crystal	symmetry	case	functional	remark	result
4H-SiC	P63mc	vanadium (V, which isn't a vacancy) on Si's site next to interstitial C, 4H polytype, charge +2, spin 1/2, on the quasi-cubic site of Si, about Cs symmetry, nucleus: V with 5 C at 1.78 to 2.13 Å and 3 Si at 2.47 to 2.56 Å, part of the defect and with the most spin	PBEsol on HSE06 geometries	-	net spin on the atom (in its Voronoi cell) 0.290 electrons
HfO2	Pca21	C on O's site next to C on O's site, charge -1, spin 1/2, on the O site with 4 Hf at a mean 2.18 Å and the O site with 4 Hf at a mean 2.18 Å, about C1 symmetry, nucleus: Hf with 5 O at 2.07 to 2.22 Å and 2 C at 2.14 to 2.18 Å, 2.18 Å from the atom with the most spin	hybrid DFT (HSE06)	the electron may be partly the host's own	net spin on the atom (in its Voronoi cell) -0.009 electrons; net p spin on the atom (in its PAW sphere) -0.001 electrons; net d spin on the atom (in its PAW sphere) -0.010 electrons